DFT results

compound  system  functional  remark  ΔG‡ at 25 °C (maximum rise in G from the reactants or any prior minimum) [kJ mol⁻¹]
HF attack on a Zr(OH)₃-OZr(OH)₃ cluster representing ZrO₂ with Zr–O bond rupture in aqueous medium  4 additional explicit water molecules, 1 M etchant, alternative to the lowest pathway found, incoming group binds to the metal first  PBE0-D3(BJ)/SMD//B3LYP-D4  this method missed its lab check; the metal has fewer neighbors than in many solids, so may react far more easily than its film; the metal may hold too few waters; ωB97M-V's barriers on metals are below measured ones; forms with a further bridge, which can be much lower, were left out  47.1
aqueous, acetic acid-promoted hydrolysis of the Si–N linkage of the silicon nitride cluster Si(OH)₃–N(SiH₃)₂  3 additional explicit waters, etchant concentration 1 mol/L, associative mechanism, alternative to the lowest-energy path located  r2SCAN-D4/SMD//B3LYP-D4  this method missed its lab check; ωB97M-V's Si-N barriers are far below those from measured etch rates  77.1